Task: estimate the ωB97X-D3(BJ) result for gaseous InMe2(NCO)⁺ (doublet, cation of: (isocyanato)dimethylindium).
Answer: shortest In-C distance (center to ligand) 2.090 Å, longest In-C distance (center to ligand) 2.517 Å, In-N distance 1.952 Å, C-In-C angle 105 degrees, smallest C-In-N angle 97 degrees and largest C-In-N angle 158 degrees